DFT results

## splitting of surface-bound CoF into adsorbed cobalt and fluorine atoms on Co(0001)
rev-vdW-DF2 results
remark: this method puts whole depositions too far uphill
reaction energy at infinite separation of the adsorbed species: 0.32 eV

## hydroxylated m-ZrO₂(-111) surface (4.5 bridging OH/nm²), reaction Ru(tmm)(CO)3 → Ru(tmm)(CO)2* + CO (Ru(tmm)(CO)3 = tricarbonyl(trimethylenemethane)ruthenium) at a full inhibitor layer of (dimethylamino)trimethylsilane (bound by SiMe3(NMe2) + H* → SiC3H9* + C2H7N; 3.0 per nm²), less one molecule per cell,, 1.33 nm² periodic slab model
r2SCAN+rVV10 results
remark: not checked against measurements
reaction energy to the adsorbed products, relative to the separated reactants: 0.80 eV
ΔE_rxn (separated reactants → separated products): 0.80 eV

## the reaction CHCHC* → CCHC* + H* on Rh(111) precovered with 4.0 CH3C per nm², 1.01 nm² cell
RPBE//rev-vdW-DF2 results
remark: not checked against measurements
reaction energy at infinite separation of the adsorbed species: 0.13 eV

## COH* dissociation into OH* and C* on the Al-terminated RuAl(100) surface
r2SCAN+rVV10//rev-vdW-DF2 results
remark: not checked against measurements
reaction energy at infinite separation of the adsorbed species: -1.43 eV

## Mo (110), bare, reaction Ru(EtCp)(NC4H4) → C11H12NRu* + H* (by C-H scission; Ru(EtCp)(NC4H4) = (ethylcyclopentadienyl)(pyrrolyl)ruthenium), 1.12 nm² periodic slab model
r2SCAN+rVV10 results
remark: not checked against measurements
annealed-surface reaction energy, separated reactants to adsorbed products: -5.29 eV

## amorphous HfO₂ surface with an OH density of 6.7 nm⁻², reaction O-H* + Hf(NEtMe)4 → O-Hf(NEtMe)3* + HNEtMe (Hf(NEtMe)4 = tetrakis(ethylmethylamido)hafnium) at a full inhibitor layer of acetic acid (bound by AcOH + OH* → C2H3O2* + H2O; 6.7 per nm²), less one molecule per cell,, 1.19 nm² periodic slab model
optB88-vdW//r2SCAN+rVV10 results
remark: not checked against measurements; a surface atom is drawn up, over an unknown barrier; one patch of a glass that a learned potential made
reaction energy to the adsorbed products, relative to the separated reactants: -0.95 eV

## Si(100)-(2×1) surface with every surface dimer terminated by one H per atom, etch step (*Si)2SiCl2 → the surface without it + SiCl2(g) (SiCl2 leaving; once the site has reacted with 1 HCl), in-plane supercell area: 1.18 nm2
r2SCAN+rVV10 results
remark: this method missed its lab check on desorption
energy of reaction with the products at infinite separation: 3.50 eV
E_des of the gaseous product: 0.44 eV

## reaction Ru(Me-amd)2* + H* → Ru(Me-amd)* + HMe-amd* on Ru(10-15), HMe-amd: N,N'-dimethylacetamidine, Me-amd: N,N'-dimethylacetamidinate
optB88-vdW//rev-vdW-DF2 results
remark: this method puts whole depositions too far uphill
reaction energy at infinite separation of the adsorbed species: 0.03 eV

## otherwise hydrogen-terminated Ge(001) 2x1 surface, reaction SiH3* + H* → SiH2* + H2(g) (elimination from an adsorbed fragment; the group's H leaves with the other site's H) at the two atoms of one dimer (Ge-SiH3 and Ge-H), 2.56 nm² simulation cell
rev-vdW-DF2//r2SCAN+rVV10 results
remark: not checked against measurements
reaction energy to separated products at the most favorable site found: 1.08 eV

## reaction Ti(CH3CH(CH3)O)(NH2)* → Ti(CH3CH(CH3)OH)(NH)* on N/Ti-terminated TiN(100)
RPBE//rev-vdW-DF2 results
remark: this method puts whole depositions too far uphill
reaction energy at infinite separation of the adsorbed species: 1.82 eV

## *SiH₃SiH₂ → *SiH₃ + *SiH₂ on the Si-terminated (112) facet of tetragonal-phase MoSi₂
optB88-vdW//rev-vdW-DF2 results
remark: not checked against measurements
reaction energy at infinite separation of the adsorbed species: -0.42 eV

## the reaction SiH2Cl2* → SiH2Cl* + Cl* on Co/Si-terminated CoSi(100) precovered with 8.5 Cl per nm², 1.17 nm² cell
rev-vdW-DF2 results
remark: not checked against measurements; the surface itself rearranges; it may split as it lands; the layer rearranges into a higher form than its reference, and a lower one may exist
reaction energy at infinite separation of the adsorbed species: 1.57 eV

## surface decomposition of SiCl₂CH₃* to SiClCH₃* + Cl* on the Si termination of NbSi₂(10-12)
optB88-vdW//rev-vdW-DF2 results
remark: not checked against measurements
reaction energy at infinite separation of the adsorbed species: -0.30 eV

## SiH₂* → SiH* + H* on Ir(211)
optB88-vdW//rev-vdW-DF2 results
remark: not checked against measurements
reaction energy at infinite separation of the adsorbed species: -1.54 eV

## elementary step Mo((CH₃)₃CN)(NH₃)* → Mo(NH₃)* + (CH₃)₃CN* over β-Mo₂N(001) with mixed Mo/N termination
r2SCAN+rVV10//rev-vdW-DF2 results
remark: this method puts whole depositions too far uphill
reaction energy at infinite separation of the adsorbed species: 0.33 eV

## CH₂CH(ads) → C₂H₂(ads) + H(ads) on Al-terminated θ-phase CuAl₂(001)
RPBE//rev-vdW-DF2 results
remark: not checked against measurements
reaction energy at infinite separation of the adsorbed species: 0.85 eV

## AlF₂I* dissociation to AlF₂* + I* on the IrAl(110) surface exposing both Al and Ir
RPBE//rev-vdW-DF2 results
remark: this method puts whole depositions too far uphill; a pose with a barely broken bond is lower
reaction energy at infinite separation of the adsorbed species: -0.37 eV

## Al(111) with 0.9 H per nm² on its terrace, etch step *AlH + *H → AlH2(g) (the Al is an adatom, and takes H from the terrace), 1.10 nm² cell
r2SCAN+rVV10 results
remark: not checked against measurements; the initial surface has a lower form
reaction energy with the products still adsorbed: -0.63 eV

## the reaction RhF6* + Si* → RhF5* + SiF* on Si-terminated MnP-type RhSi(011) (axes b < a < c)
optB88-vdW//rev-vdW-DF2 results
remark: this method puts whole depositions too far uphill
reaction energy at infinite separation of the adsorbed species: -2.39 eV

## surface decomposition of SiHCl₂* to SiCl₂* + H* on the Si termination of CoSi₂(111)
r2SCAN+rVV10//rev-vdW-DF2 results
remark: not checked against measurements
reaction energy at infinite separation of the adsorbed species: -0.36 eV

## CH₃I* dissociation to CH₃* + I* on the (110) face of the γ phase of TiAl, Al-terminated
rev-vdW-DF2 results
remark: not checked against measurements
reaction energy at infinite separation of the adsorbed species: -1.11 eV

## the reaction SiF3* → SiF2* + F* on Si-terminated IrSi(011) (axes b < a < c)
rev-vdW-DF2 results
remark: not checked against measurements
reaction energy at infinite separation of the adsorbed species: -0.47 eV

## loss of chlorine from Al(N(CH₃)₂)3Cl* to form Al(N(CH₃)₂)3* and Cl* on aluminum-terminated Al₃Ti(110)
optB88-vdW//rev-vdW-DF2 results
remark: this method puts whole depositions too far uphill
reaction energy at infinite separation of the adsorbed species: -0.06 eV

## transfer of one chlorine atom from adsorbed Al(N(CH₃)₂)Cl₂ to the Al/Sc-terminated Al₃Sc(111) surface leaving adsorbed Al(N(CH₃)₂)Cl
optB88-vdW//rev-vdW-DF2 results
remark: this method puts whole depositions too far uphill
reaction energy at infinite separation of the adsorbed species: -0.01 eV